Simulation summary

monoclinic As6 Ce2 Sr3 Zr1 (space group C2/m); r2SCAN+rVV10; Zr–As nearest-neighbor distance: 2.80 angstrom; Ce–As nearest-neighbor distance: 2.91 angstrom; Sr–As nearest-neighbor distance: 3.11 angstrom
K2NaPbF6 (space group P21/c); r2SCAN; Pb–F nearest-neighbor distance: 2.24 angstrom; Na–F nearest-neighbor distance: 2.27 angstrom; K–F nearest-neighbor distance: 2.65 angstrom
tetragonal Ce1 O4 Th1 (space group P4/mmm); r2SCAN; Ce–O nearest-neighbor distance: 2.38 angstrom; Th–O nearest-neighbor distance: 2.41 angstrom
orthorhombic S3 Sn1 U1 (space group Pnma); r2SCAN+rVV10; Sn–S nearest-neighbor distance: 2.66 angstrom; U–S nearest-neighbor distance: 2.66 angstrom
cubic F3 In1 Mg1 (space group Pm-3m); r2SCAN; Mg–F nearest-neighbor distance: 2.04 angstrom; In–F nearest-neighbor distance: 2.88 angstrom
Cs2HgI4 (space group P21/m); r2SCAN+rVV10; Hg–I nearest-neighbor distance: 2.78 angstrom; Cs–I nearest-neighbor distance: 3.78 angstrom
rhombohedral Na3 Pu3 S8 Te1 (space group R-3m); r2SCAN; Te–S nearest-neighbor distance: 2.68 angstrom; Pu–S nearest-neighbor distance: 2.80 angstrom; Na–S nearest-neighbor distance: 2.93 angstrom
trigonal Cl6 K1 Li1 Zr1 (space group P-31c); r2SCAN+rVV10; Zr–Cl nearest-neighbor distance: 2.48 angstrom; Li–Cl nearest-neighbor distance: 2.55 angstrom; K–Cl nearest-neighbor distance: 3.08 angstrom
tetragonal Al2 Pd1 Ru1 (space group P4/mmm); r2SCAN; Pd–Al nearest-neighbor distance: 2.60 angstrom; Ru–Al nearest-neighbor distance: 2.60 angstrom
La4SnPSe2 (space group P2/m); r2SCAN+rVV10; La–P nearest-neighbor distance: 3.04 angstrom; La–Se nearest-neighbor distance: 3.08 angstrom; La–Sn nearest-neighbor distance: 3.12 angstrom
tetragonal Cs1 Na2 O4 V1 (space group I-42m); r2SCAN; V–O nearest-neighbor distance: 1.72 angstrom; Na–O nearest-neighbor distance: 2.38 angstrom; Cs–O nearest-neighbor distance: 2.94 angstrom
Hf4AuZnC2 (space group P-6m2); r2SCAN; Hf–C nearest-neighbor distance: 2.27 angstrom; Hf–Au nearest-neighbor distance: 2.93 angstrom; Hf–Zn nearest-neighbor distance: 2.96 angstrom
monoclinic Mo3 V8 (space group C2/m); r2SCAN; V–Mo nearest-neighbor distance: 2.50 angstrom; shortest V–V distance: 2.58 angstrom
Ru3Ir7 (space group C2/m); r2SCAN; shortest Ru–Ru distance: 2.66 angstrom; Ru–Ir nearest-neighbor distance: 2.67 angstrom; shortest Ir–Ir distance: 2.69 angstrom
tetragonal Ca1 Co1 Ge2 Ir1 (space group I-4m2); r2SCAN; Co–Ge nearest-neighbor distance: 2.40 angstrom; Ir–Ge nearest-neighbor distance: 2.40 angstrom; Ca–Ge nearest-neighbor distance: 3.15 angstrom
rhombohedral Ca4 Ge1 N8 Sn3 (space group R-3m); r2SCAN; Ge–N nearest-neighbor distance: 2.17 angstrom; Sn–N nearest-neighbor distance: 2.23 angstrom; Ca–N nearest-neighbor distance: 2.43 angstrom